First-principles data

formula	case	method	remark	result
V_Si near the HfO2/Si(001) interface	1.7 Å into the silicon beneath its HfO2-covered top (001) surface (interface 1), position bonded to 4 Si	DFT-r2SCAN	one site in one model; one charge is only metastable; the defect moves or rebonds away from this site; includes a wider rearrangement of the stack; the carrier is trapped on other atoms nearby; the same calculation in HSE06 missed its lab check	defect level (-1/-2) above E_V of silicon 1.12 eV
interstitial O near the interfaces of the HfO2/SiO2 stack on Si(110)	amorphous SiO2 side, 0.7 Å from Si/SiO2 interface 1 at the upper Si(110) face, 0 charge state bonded to 2 Si, -2 state to 2 Si	TASK	one site in one model; one charge is only metastable; its rebonding leaves an atom further out short of a bond; the defect moves or rebonds away from this site; its depth differs with its charge; the same calculation in HSE06 missed its lab check	defect level (0/-1) above E_V of silicon 4.07 eV; defect level (0/-2) above E_V of silicon 2.53 eV
O vacancy close to the Si(001)/SiO2 interface	at a depth of 0.3 Å in the Si from interface 1	DFT-r2SCAN	one site in one model; one charge is only metastable; the same calculation in HSE06 missed its lab check	defect level (+1/0) above E_V of silicon -2.95 eV
a regular Si-Si bond with added N near the interface of Si4O5N2 on Si(001)	1.0 Å into the Si from interface 1	DFT-HSE06	one site in one model; this method missed its lab check	defect level (0/-1) above E_V of silicon 0.31 eV
V_Si near the Si2N2O/Si(001) interface	2.3 Å deep on the Si side of interface 1, 4 Si bonds at the site	DFT-r2SCAN	one site in one model; a nearby site is lower; a lower state of another sort isn't counted; includes a wider rearrangement of the stack; the same calculation in HSE06 missed its lab check	defect level (+1/0) above E_V of silicon 0.38 eV
nitrogen vacancy with added oxygen near the interface between Si3N4 and (001) silicon	2.1 Å deep in a-Si3N4, measured from interface 1	HISS	one site in one model; one charge is only metastable; includes a wider rearrangement of the stack; the defect moves or rebonds away from this site; the same calculation in HSE06 missed its lab check	defect level (0/-1) above E_V of silicon -0.34 eV
interstitial O atom near the interface of an Al2O3 layer on Si(001)	0.5 Å into the amorphous Al2O3 from interface 2, the lower (001) face of Si against Al2O3, bonded to 2 Si at charge 0, bonded to 3 Al at charge -2	TASK	one site in one model; includes a wider rearrangement of the stack; the defect moves or rebonds away from this site; not converged with the cell's size; its depth differs with its charge; the same calculation in HSE06 missed its lab check	defect level (0/-2) above E_V of silicon 0.23 eV
an O vacancy near the interface of Al2O3/SiO2 on Si(001)	0.9 Å into the amorphous SiO2 from interface 4, the lower (001) face of Si against SiO2, at a site bonded to 2 Si	HISS	one site in one model; a metastable level in HSE06; includes a wider rearrangement of the stack; not converged with the cell's size; the same calculation in HSE06 missed its lab check	defect level (+2/+1) above E_V of silicon 0.40 eV
an O vacancy near the interface of ZrO2/SiO2 on Si(001)	4.7 Å into the amorphous ZrO2 from interface 3, the second interface of SiO2 with ZrO2, at a site bonded to 3 Zr	DFT-r2SCAN	one site in one model; a metastable level in HSE06; the glass itself may hold the carrier; the same calculation in HSE06 missed its lab check	defect level (+1/0) above E_V of silicon 0.32 eV